DFT results

HSE06 hybrid DFT run on KAg3Te2 (C2/m), (110) surface, 13.0 Å film finished: ionisation energy = 4.61 eV
HSE06 hybrid DFT run on SbAlTe3 (No. 11), (010) slab, thickness t = 4.0 Å finished: ionisation energy = 5.92 eV
r2SCAN meta-GGA run on β1-K2UF6, (10-10) slab, thickness t = 11.3 Å finished: ionisation energy = 3.51 eV
rSCAN run on SnGe3Se3Te (No. 8), (010) slab, thickness t = 10.1 Å finished: ionisation energy = 5.03 eV
HSE06+D3 run on Ca2PbI6 (P-31m), sheet, 3 layers finished: ionisation energy = 6.94 eV
HSE12s run on RbKCaH4 (No. 107), (100) slab, thickness t = 8.8 Å finished: ionisation energy = 4.73 eV
DFT-LDA run on Bi2Sb2SeSTe4, two-dimensional crystal finished: ionisation energy = 5.42 eV
HISS run on W2S3Te (No. 12), two-dimensional crystal, 1L (remark: doubtful) finished: ionisation energy = 6.41 eV
r2SCAN meta-GGA run on Cs5CuBi2 (No. 166), (11-20) slab, thickness t = 12.9 Å finished: ionisation energy = 2.03 eV
r2SCAN meta-GGA run on Hg2Zn3Se2Te3 (No. 160), (11-20) slab, thickness t = 6.5 Å finished: ionisation energy = 5.51 eV
HSE06+D3 run on ZrPtSe4 (No. 12), two-dimensional crystal, 2-layer slab finished: ionisation energy = 5.73 eV
HSE06 hybrid DFT run on SnGe4C (No. 119), (100) slab, 3.8 Å film with H-terminated surfaces finished: ionisation energy = 4.37 eV